Computed values

## MnMg2SbN (P4/mmm, No. 123)
r2SCAN results
E_f: -0.6 eV/atom

## CaSn3 (Pm-3m)
r2SCAN results
E_f: -0.4 eV/atom
observed: formation enthalpy = -43 kcal/mol (298 K)

## Li2Mg2Ga5Al (R3m)
r2SCAN results
E_f: -0.2 eV/atom

## ThCaF6 (P321, No. 150)
HSE06 results
E_f: -4.2 eV/atom

## BeYCsTe3 (Cmcm, No. 63)
r2SCAN results
E_f: -1.3 eV/atom

## HoLa3O4Te2 (Amm2, No. 38)
PBEsol results
E_f: -3.0 eV/atom

## Ge5Te4I2 (C2, No. 5)
vdW-DF-cx results
E_f: -0.2 eV/atom

## NaMo2O6 (Fm-3m)
r2SCAN results
E_f: -2.1 eV/atom

## NbTlO3 (C2/c, No. 15)
r2SCAN results
E_f: -2.3 eV/atom

## B3 BeTe
r2SCAN+rVV10 results
E_f: -0.5 eV/atom

## AcPtAu (P-6m2)
r2SCAN results
E_f: -1.0 eV/atom

## NiAs-type TiAs (P63/mmc)
rev-vdW-DF2 results
E_f: -0.9 eV/atom

## Bi12PbO20 (I23, No. 197)
r2SCAN results
E_f: -1.3 eV/atom

## RhSe3 (C2/m, No. 12)
r2SCAN+D4 results
E_f: -0.3 eV/atom

## In2AgLi (Fm-3m, No. 225)
r2SCAN results
E_f: -0.2 eV/atom

## AlKAs2 (P4_2/mnm, No. 136)
r2SCAN+rVV10 results
E_f: -0.6 eV/atom

## RhK3Ge (P4/nmm, No. 129)
r2SCAN results
E_f: -0.3 eV/atom

## TeI2Br (C2/m, No. 12)
optB86b-vdW results
E_f: -0.1 eV/atom

## NaLi2(NO3)3 (C2/c)
r2SCAN results
E_f: -1.0 eV/atom

## CCl4 (I-43m, No. 217)
r2SCAN+D4 results
E_f: -0.3 eV/atom

## RuBa2H4 (I4/mmm, No. 139), spin polarization neglected
r2SCAN results
E_f: -0.4 eV/atom

## SnCaCs2F6 (Fm-3m, No. 225)
r2SCAN results
E_f: -3.2 eV/atom

## BeP2 (I4_1/amd, No. 141)
HSE06 results
E_f: -0.3 eV/atom

## Co2ScB2C (I4/mmm, No. 139)
r2SCAN results
E_f: -0.4 eV/atom

## AlHoSiO (P4/nmm, No. 129)
PBEsol results
E_f: -1.7 eV/atom

## GaCsSiO4 (P6_3, No. 173)
HSE06 results
E_f: -2.4 eV/atom

## Sn4YSb5 (R-3m, No. 166)
r2SCAN results
E_f: -0.2 eV/atom

## KAlGe (P4/nmm)
r2SCAN results
E_f: -0.3 eV/atom

## PdSeS (Pca21)
r2SCAN+rVV10 results
E_f: -0.3 eV/atom

## Sc2CN (R-3m, No. 166)
r2SCAN results
E_f: -1.2 eV/atom

## Cs2LiAlF6 (P-3m1)
r2SCAN results
E_f: -3.5 eV/atom

## CsBaNiGa (Cmcm)
r2SCAN results
E_f: -0.2 eV/atom